Computed values

Ti2Pt2SiGe [P-4m2] was studied in r2SCANh, where its calculated electronic band gap equals 1.71 eV.
Within LDA, Cd3MgZn2Te6 [P31m] (remark: doubtful) is found to have a highest Γ-point phonon frequency of the simulation cell of 289.6 cm⁻¹.
The point defect Cd_Sb (5-fold site) in a sheet of S3Sb2 (25% Cd-doped) was studied in PBE (remark: doubtful), where its WF equals 5.22 eV.
Within LDA, AsBiGaIn [R3m] is found to have a volume of 29.0 A^3/atom.
Within SevenNet-l3i5+D3(BJ) (machine-learned potential), O6SiSnZn2 [R3] is found to have a G_VRH of 43.85 GPa, a polycrystalline Young's modulus (Hill) of 120.3 GPa, a highest Γ-point phonon frequency of the simulation cell of 687.0 cm⁻¹, a Poisson's ratio (Voigt–Reuss–Hill average) of 0.372, an isotropic aggregate VP of 5.993 km/s and an isotropic aggregate VS of 2.705 km/s.
The point defect Se_i^{0} in ZrSe3 (zirconium selenide) [P2_1/m] (calculated in a cell of 32 atoms) was studied in PBE+D3(BJ), where its maximum host-atom displacement equals 0.883 angstrom.
intermetallic W2Mo [Fmmm] was studied in LDA, where its volume equals 15.4 A^3/atom.
Within revPBE, Al3As2P(010) surface [Cc] (t_film = 17.9 Å) is found to have an electron affinity χ of 4.37 eV.
h-MgO(11-20) surface (t_film = 5.2 Å) was studied in PBE, where its calculated minimum direct energy gap equals 3.023 eV. In the lab, bulk MgO (Fm-3m) shows a band gap of 7.67 eV (ground-state structure, not zinc-blende; at Γ).
In3GaSe2S2 [P3m1] was studied in HSE03, where its calculated widest gap in the density of states around EF equals 1.217 eV and its calculated occupied-unoccupied gap equals 1.217 eV.
The (100) surface of HfCoNiSi2 (hafnium cobalt nickel silicide) [I-4m2] (t_film = 7.5 Å) was studied in PBE, where its surface energy σ equals 2.30 J/m^2.
Within GLLB-SC, SSeSn [Pm] is found to have an orientationally averaged effective hole mass (harmonic average) of 0.538 m_0.
The point defect Ce_Si (site 2 of 2) in alpha-N4Si3 (on 1 of 12 sublattice sites) was studied in PBE, where its a equals 8.036 angstrom, its c equals 5.700 angstrom, its average distance from the impurity site to the 4 nearest atoms equals 2.162 angstrom and its relative change in volume per atom equals 6.378 %.
Within PBEsol, GeMoSi3W [P4mm] is found to have a near-Fermi-level density of states (DOS, window half-width ≈ 0.4 eV) of 0.154 states/eV per atom.
Within r²SCAN, ordered Ga0.2Al0.8Sb(100) surface [Imm2] (t_film = 8.7 Å) is found to have a calculated electronic band gap of 0.99 eV. In the lab, Ga0.2Al0.8Sb (alloy, F-43m) shows a band gap of 1.49 eV (300 K, cast ingot, p-type 8.6e17 to 2.8e18 cm-3, optical).
Within PBE+D3, Ge2SnSiO8 [Pmmm] is found to have a me* of 0.21 m_0.